Calculated properties

At the PBEsol (partly with r²SCAN force constants) + T-matrix and Boltzmann transport level, a hydrogen interstitial defect (H(i)) in beta-Si3N4 (defects of charge +1 at 1×10²⁰ cm⁻³, no scattering by free electrons or holes, mean over crystal directions) (remark: the same calculation in r2SCAN missed its lab check on dopants that give free carriers; the defect's scattering is probably a little low; this method makes the pure crystal's conductivity far too high) shows a lattice thermal conductivity at 300 K (free paths limited by boundaries to 20 nm) of 21.4 W/(m K), a lattice thermal conductivity at 300 K (free paths limited by boundaries to 100 nm) of 50.9 W/(m K) and a lattice thermal conductivity at 300 K (free paths limited by boundaries to 1000 nm) of 101 W/(m K). At the B3LYP-D4/C-PCM level, the fourth intermediate in the aqueous cleavage of the Si-O bond of SiF3-OSi(OH)3 (a cluster model of SiO2) by HF with H3PO4 (3 further explicit waters, etchant at 1 mol/L, its parts already together, associative path; at this point: adduct) shows a Si-O distance (bond to the leaving group) of 1.985 Å. At the rev-vdW-DF2 level, the reaction Al(N(CH3)2)2(MeCp)* → Al(N(CH3)2)2* + (MeCp)* on Al/Sc-terminated Al3Sc(111) (remark: this method puts whole depositions too far uphill) shows a reaction energy (each species adsorbed separately) of -0.81 eV. According to scalar-relativistic r²SCAN, a free pair of neutral phosphorus and rhodium atoms (Φ = V/VC, with VC the bare-nucleus Coulomb repulsion, lowest electronic state found) (remark: not checked against measurements) has a screening function (0.2 Å apart) of 0.247, a screening function (0.25 Å apart) of 0.189, a screening function (0.3 Å apart) of 0.150, a screening function (0.35 Å apart) of 0.122, a screening function (0.4 Å apart) of 0.0982 and a screening function (0.45 Å apart) of 0.0788. At the HSE06 on r²SCAN geometries level, an O atom (bonded to 1 In, 1 Ga and 1 Zn; 2.87 Å from the defect) at an O vacancy (charge +2; the missing O was bonded to 2 In, 1 Ga and 1 Zn; nearest metals Zn at 1.9 Å, Ga at 2.0 Å, In at 2.3 Å, In at 3.1 Å and In at 3.6 Å) in reduced-density amorphous InGaZnO4 (ρ = 5.24 g cm⁻³) (remark: such values missed their lab check; a learned potential made the glass; includes a lasting rearrangement of the glass) shows a quadrupole coupling C_Q of ¹⁷O of 4.84 MHz. At the PBEsol level, GaN in the flat-layer P6_3/mmc-type hexagonal structure (planarity imposed), 33.3% of cation sites occupied by Lu (fully relaxed Ga32Lu16N48 supercell, one special quasi-random structure) (remark: not checked against measurements) shows a lattice constant a of 3.511 Å and a lattice constant c of 4.671 Å. According to rev-vdW-DF2, Ru(C2H5)Cp(CO)2 adsorbed on Ru(0001) precovered with 10.1 H per nm² (periodic surface cell of 1.59 square nanometres) (remark: the search may have missed a lower arrangement of the layer) has a shortest bond from adsorbate Ru to surface Ru of 2.75 Å, a shortest bond from adsorbate C to surface Ru of 1.95 Å, a shortest bond from adsorbate O to surface Ru of 2.15 Å, a longest Ru-C bond length within the adsorbate of 2.32 Å, a longest C-C bond length within the adsorbate of 1.51 Å and a longest C-O bond length within the adsorbate of 1.27 Å. At the transition-state theory on r²SCAN+rVV10 level, the etch step (*CH2)(*O)2SiF + HF(g) → (*O)2SiF2 + *CH3 (HF breaking the Si-C back bond; CH2 in place of one of the site's O neighbours) on α-cristobalite SiO2(101) with 4.9 Q3 silanols per nm² (in-plane supercell area: 1.63 nm2) (remark: this method missed its lab check on barriers) shows a log10 of the rate of crossing the barrier in s⁻¹ (from the gas at 1 Torr, per free site, 250 °C) of -12.6, a log10 of the rate of crossing the barrier in s⁻¹ (from the gas at 1 Torr, per free site, 600 °C) of -6.5, a log10 of the rate constant of crossing the barrier in s⁻¹ (from the adsorbed state, 25 °C) of -25.1, a log10 of the rate constant of crossing the barrier in s⁻¹ (from the adsorbed state, 250 °C) of -8.9 and a log10 of the rate constant of crossing the barrier in s⁻¹ (from the adsorbed state, 600 °C) of -0.3. At the r²SCAN-D4//rev-vdW-DF2 level, solid In(iPr-amd)3 (molecular crystal, space group R3, 1 formula unit per primitive cell, an ordered model of a disordered crystal) (remark: the same calculation in rev-vdW-DF2 missed its lab check on differences between like compounds) shows a static sublimation energy (no vibrations) of 119.5 kJ/mol, a sublimation enthalpy at 298 K of 116.8 kJ/mol and a D4 dispersion part of the static sublimation energy of 92.4 kJ/mol. According to PBEsol on rescaled r²SCAN geometries, an unsupported (111) film with a thickness of 1.23 nm, made of CoSi2 (Fm-3m) (12 atomic layers thick, terminated on each side by Si 0.77 Å above the next Co plane before relaxation, ordered top-side F adsorption at 8.2×10¹⁴ atoms/cm², [10-1] transport at 300 K) (remark: not checked against measurements) has a ballistic conductance per width (Fermi level shifted by -0.2 eV) of 12.1 G₀/nm, a ballistic conductance per width (Fermi level shifted by -0.1 eV) of 12.2 G₀/nm, a ballistic conductance per width (Fermi level shifted by +0.1 eV) of 10.1 G₀/nm and a ballistic conductance per width (Fermi level shifted by +0.2 eV) of 8.58 G₀/nm. According to r²SCAN ΔSCF on r²SCAN+rVV10 geometries, a C atom (in C5MoO5; bonded to O and Mo, and to Mo of the surface) of reacted Mo(CO)6 (split into C5MoO5 (on Mo and O) and CO (on Mo)) on Mo(110) slab with a p(2×1) array of O adatoms in threefold-coordinated hollows (½ monolayer) (0.89 nm⁻² coverage) (remark: not checked against measurements; other products may be lower) has a core-level C 1s binding-energy shift (relative to C bonded to O and Mo in gaseous hexacarbonylmolybdenum, after adding the adsorbate-free surface's work function) of -2.67 eV, an initial-state part of the C 1s shift (relative to C bonded to O and Mo in gaseous hexacarbonylmolybdenum, after adding the adsorbate-free surface's work function) of 0.37 eV and a final-state (screening) part of the C 1s shift (relative to C bonded to O and Mo in gaseous hexacarbonylmolybdenum, after adding the adsorbate-free surface's work function) of -3.04 eV. At the CCSD(T)//ωB97X-D3(BJ) level, the gas-phase ion-pair formation e⁻ + Pd(allyl)(NH2) → Pd(NH2)⁻ + allyl⁺ + e⁻ (remark: not checked against measurements) shows a thermochemical threshold energy at 0 K of 9.75 eV. According to harmonic transition-state theory on rev-vdW-DF2, the reaction Ir(EtCp)(CO)2* + O* → Ir(cyclo[C(CHCH3)CHCHCHCH])(CO)2* + OH* on Ir(111) (remark: this method missed its lab check on barriers) has a log10 of the forward rate constant in s⁻¹ (200 °C, per site at unit coverages) of 2.4, a log10 of the forward rate constant in s⁻¹ (300 °C, per site at unit coverages) of 4.3, a log10 of the forward rate constant in s⁻¹ (400 °C, per site at unit coverages) of 5.7 and a log10 of the backward rate constant in s⁻¹ (300 °C, per site at unit coverages) of 1.2. At the B2GP-PLYP-D3(BJ)//ωB97X-D3(BJ) level, the InH3⁺ (weakly bound cluster of fragments) + C2H4 + 2e⁻ product channel of electron collisions with InH3(C2H4) in the gas phase (remark: not checked against measurements) shows a thermochemical threshold energy at 0 K of 9.83 eV. According to ωB97M-V//ωB97X-D3(BJ), the reaction GaH2Cl⁺(g) → GaHCl⁺(g) + H(g) (remark: not checked against measurements) has a dissociation energy at 0 K of 0.13 eV. At the CCSD(T)//ωB97X-D3(BJ) level, the gas-phase dissociative electron attachment e⁻ + CClI2 → CClI⁻ + I (remark: not checked against measurements) shows a thermochemical threshold energy at 0 K of -0.24 eV. According to ωB97M-V/SMD//B3LYP-D4, the second transition state in the aqueous cleavage of the Si-H bond of Si(SiH3)3-H (a cluster model of silicon) by water (helped by ethylenediamine) (3 further explicit waters, etchant at 1 mol/L, associative path; at this point: Si-H breaks and H transfer) has a Si-H Wiberg bond order (bond to the leaving group) of 0.21, an intrinsic atomic orbital charge on the central Si of 0.42 e and an intrinsic atomic orbital charge on the leaving H of -0.29 e. At the r²SCAN + Boltzmann transport with electron-phonon scattering level, CrB-type NiB (setting with a shortest and b longest) (remark: this method missed its lab check) shows a phonon-limited resistivity at 295 K (along a) of 11.6 μΩ cm, a phonon-limited resistivity at 295 K (along b) of 9.33 μΩ cm, a phonon-limited resistivity at 295 K (along c) of 8.16 μΩ cm, a phonon-limited resistivity at 295 K (from the conductivity's mean over directions) of 9.50 μΩ cm and an electron mean free path at 295 K, as ρλ over the phonon-limited resistivity of 11.5 nm. According to r²SCAN+rVV10 with HSE06 band edges, a cobalt dopant on an indium site (CoIn) in cubic InP (F-43m) (remark: a charge may not be stable; a further charge may be stable; this method missed its lab check) has a highest stable charge of 2 e. According to transition-state theory on r²SCAN+rVV10, bis(ethylcyclopentadienyl)ruthenium adsorbed on clean Co(0001) surface (10 Pa gas pressure, 0.84 nm² cell) (remark: a lower, reacted state exists; crowded by its periodic images) has a log10 of the equilibrium fractional coverage by the intact molecule, ignoring reactions (250 °C) of -1.2. According to r²SCAN, an O atom (bonded to 1 In, 1 Ga and 2 Zn; 3.20 Å from the defect) at an O vacancy holding one H (charge +1; as H on metal; the missing O was bonded to 3 In and 1 Zn; nearest metals In at 2.0 Å, In at 2.2 Å, Zn at 2.3 Å, In at 2.4 Å and Zn at 3.2 Å) in amorphous In-Ga-Zn oxide (In:Ga:Zn = 4:1:1) (remark: not checked against measurements; a learned potential made the glass; without the cell's charged background, about 0.2 eV higher per unit of positive charge; with the core hole its sign may differ) has an initial-state O 1s binding-energy shift (relative to its element's mean in the defect-free film) of 0.02 eV and an initial-state O 1s binding-energy shift (relative to the same atom without the defect) of 0.14 eV. According to PW6B95-D3(BJ)//ωB97X-D3(BJ), the insertion AlCl3(g) + SiF2(g) → Al(SiClF2)Cl2(g) has a reaction enthalpy at 298 K of -80.3 kJ/mol. At the r²SCAN level, Hf0.25Zr0.75O2:Y (12.5 cat%) in the monoclinic P21/c phase with compensating V_O on 3.12% of sites (fully relaxed Zr21Hf7Y4O62 supercell, one special quasi-random structure) (remark: not checked against measurements) shows a mean optical permittivity of 4.61. At the RPBE level, CaCo2Si2 (I4/mmm) (remark: not checked against measurements) shows a Fermi surface area summed over both spins of 19.5 Å⁻², a mean Fermi velocity of 4.87 ×10⁵ m/s and a density of states at the Fermi level of 0.403 states/(eV atom). At the HISS level, a tungsten interstitial defect (W(i)) in 4H-SiC (P63mc) (spin magnetic moments of 0 and 1 μB in charge states +2 and +1, respectively) (remark: such values missed their lab check) shows a vertical emission energy if radiative (electron capture at charge +2) of 1.70 eV, a vertical photoionization energy (electron release from charge +1) of 2.62 eV, a vertical emission energy if radiative (hole capture at charge +1) of 1.06 eV and a vertical photoionization energy (hole release from charge +2) of 1.98 eV. At the PBE0-D3(BJ)//ωB97X-D3(BJ) level, dissociative electron attachment to gas-phase SeCl(NCO) producing SeCl⁻ and NCO (remark: not checked against measurements) shows a thermochemical threshold energy at 0 K of 0.16 eV. According to r²SCAN, an O atom (neighbours Zn at 1.85 Å (which has 4 O), In at 2.05 Å (4 O), In at 2.14 Å (6 O); 3.28 Å from the defect) at an O vacancy holding one H (charge +1; as H on metal; the missing O was bonded to 2 In and 1 Ga; nearest metals In at 2.0 Å, In at 2.4 Å, Ga at 2.4 Å, Ga at 3.2 Å and Zn at 3.5 Å) in non-crystalline In–Ga–Zn oxide with [In]:[Ga]:[Zn] = 3:1:2 (remark: such values missed their lab check; a learned potential made the glass) has a quadrupole coupling C_Q of ¹⁷O of 5.06 MHz and a field-gradient asymmetry η of 0.64. At the r²SCAN+rVV10 level, the etch step PF3(g) → F (on 1 Ti) + PF2 (on 1 O and 1 Ti) (PF3 breaking its P-F bond) on bare rutile TiO2(110) (1.15 nm² cell) (remark: sensitive to the slab's thickness) shows a F-P distance at the transition state (a bond that the reaction breaks) of 2.05 Å and a lower bound on the transition state's imaginary frequency of 207 cm-1. At the r²SCAN level, a substitutional ruthenium atom (RuC) in cubic diamond (C) (spin magnetic moments of 1 and 0 μB in charge states +1 and 0, respectively) (remark: one charge would lose its carrier to a band; such values missed their lab check) shows a relaxation energy (charge +1, from the geometry of charge 0) of 0.05 eV, a Huang Rhys factor (charge +1, from the geometry of charge 0) of 0.59, an effective phonon energy (charge +1, along the +1/0 configuration coordinate) of 87 meV, a relaxation energy (charge 0, from the geometry of charge +1) of 0.07 eV, a Huang Rhys factor (charge 0, from the geometry of charge +1) of 0.67 and an effective phonon energy (charge 0, along the +1/0 configuration coordinate) of 98 meV. According to rev-vdW-DF2 with HSE06 band edges, a cerium dopant on a boron site (CeB) in h-BN (atoms exchanged with reservoirs of the pure elements) (remark: not converged with the cell's size; not checked against measurements) has a formation energy with Fermi level in mid gap of 4.21 eV and a most stable charge with Fermi level in mid gap of 0.00 e. At the ωB97X-D3(BJ) level, gaseous GeCl3I⁺ (doublet, cation of: trichloroiodogermane) shows a Hirshfeld spin population on the I atom of 0.93. According to detailed balance with unit sticking on optB88-vdW//rev-vdW-DF2, NO/MoSi2(10-11) (hexagonal phase, Si termination) (remark: the same calculation in rev-vdW-DF2 missed its lab check on binding energies; some starts fell apart, so it may be short-lived) has a log10 of the desorption rate constant in s⁻¹ (200 °C) of -9.2, a log10 of the desorption rate constant in s⁻¹ (300 °C) of -4.6 and a log10 of the desorption rate constant in s⁻¹ (400 °C) of -1.4.